HfO2: polar orthorhombic HfO2 with 1 N and 3 H added, and 1 O removed, in charge state −1, structure 1bbda4 by PBEsol → energy referenced to the starting point -0.35 eV
Er₄Pt₃ (R3̄m, no. 166) by r2SCAN meta-GGA → D_calc 13.12 g/cc, formation energy ΔEcp relative to the most competing phases 45 meV per atom, Fermi-level density of states 0.63 per eV per atom
Ca2NdMg4Ge4 (Immm), (121) surface by r2SCAN meta-GGA → E_surf 0.73 J m-2
LiPbBr₃ (R3c, no. 161) by HSE06 hybrid DFT → theoretical minimum direct band gap 4.41 eV